Computed values

Q: What does GGA-PBEsol give for KLaMg₂O₄ in P4/mmm, tetragonal (+1.5% (001) biaxial strain) (remark: doubtful)?
A: The hole eff. mass (directional harmonic avg.) is 1.591 m_0.